Calculated properties

## Pd₃Ge (Cmcm)
r2SCAN results
mass density: 10.15 g/cm3
atomization energy per atom: 4.44 eV per atom
DOS at the Fermi level: 0.291 per eV per atom